Formula	Space group	Case	Method	Remark	Result	experimental value
Ni2NF	P-4m2, No. 115	-	PET-MAD-S 1.6 (machine-learned potential)	-	minimum optical phonon frequency ω_min at the Γ point (imaginary modes negative) 184.8 1/cm	-
K4PtNiH4	P4/mmm, No. 123	-1% uniaxial strain along [110]	GGA-PBEsol	without LO-TO splitting	ω_max(Γ) 1987 1/cm	-
NiSi	F-43m, No. 216	-	DFT-LDA	doubtful: it includes the strain energy of another functional's geometry	formation energy per atom 0.3 eV per atom	NiSi (Pnma): formation enthalpy -85.3 kJ/mol (298 K)
CsRbSnF6	P3m1, No. 156	+2% biaxial strain in the (10-10) plane	GW (G0W0@PBE)	-	computed band gap 9.3 eV	-
MnZnTe2	Cm, No. 8	+1.5% biaxial strain in the (010) plane	DFT-LDA	-	maximum spin magnetic moment on a single atom 4.598 μ_B	-
PbGeSi2O8	C2, No. 5	-	MACE-MPA-0+D3(BJ) (machine-learned potential)	-	minimum optical phonon frequency ω_min at the Γ point (imaginary modes negative) 69.75 1/cm	-
AlB2Sb3	P3m1	-	r2SCAN+rVV10	-	electronic density of states near the Fermi level (within about 0.4 eV) 0.371 states/eV per atom	-
Cd2SnGeAs4	P1, No. 1	-	GGA-PBEsol	-	formation energy per atom 0.0 eV per atom	-
Li2TaOsS6	R3	-	GGA-PBE	doubtful: the k-mesh, or the interpolation on it, may be too coarse	electronic density of states at the Fermi level N(E_F) 0.737 states/eV per atom	-
Na2Mn2PAs	P4mm, No. 99	spins alternating (001) planes	GGA-PBEsol	-	net spin moment 0.0 μB/atom	-
MoIrSiGe	Pmm2, No. 25	at 3 GPa	GGA-PBE	-	average volume per atom 14 A^3/atom	-
ordered Mg0.5Cd0.5S	P3m1, No. 156	at 2 GPa	DFT-LDA	-	lattice constant a 3.991 Å; c 6.440 Å; density ρ 3.754 g cm⁻³; mean NN distance 2.418 Å; distance from cadmium to the closest atom in its first coordination shell 2.462 Å; largest Cd–ligand distance in the first coordination shell 2.472 Å	-